[PBE+D3(BJ)] HfPtS2Se2 (Pm): shortest distance from Se to its first shell of neighbours = 2.527 Å, longest distance from Se to its first shell of neighbours = 2.720 Å
[DFT (PBE)] AlGaSe3 (C2/m, no. 12): shortest distance from Se to its first shell of neighbours = 2.404 Å, longest distance from Se to its first shell of neighbours = 2.650 Å
[rev-vdW-DF2] Ge4SSe2Te (Pm, no. 6): shortest distance from Se to its first shell of neighbours = 2.580 Å, longest distance from Se to its first shell of neighbours = 2.617 Å
[PBE+D3(BJ)] W2Se3S (Cm): shortest distance from Se to its first shell of neighbours = 2.529 Å, longest distance from Se to its first shell of neighbours = 2.543 Å